Computed values

Task: estimate the BLYP result for ordered MgHfSb0.25As0.75 (#38) (remark: doubtful: it includes the strain energy of another functional's geometry).
Answer: ΔH_mix relative to MgHfSb (I4/mmm) and MgHfAs (I4/mmm) 13.96 meV/atom